{"compound": "Na2S6U2V", "space_group": "C2/m, no. 12", "method": "r2SCAN", "magnetisation [T]": 0.31, "spin polarisation at Fermi level [%]": 100}
{"compound": "GeLaSr", "space_group": "Pnma, no. 62", "method": "r2SCAN", "magnetisation [T]": 0.12, "spin polarisation at Fermi level [%]": 86}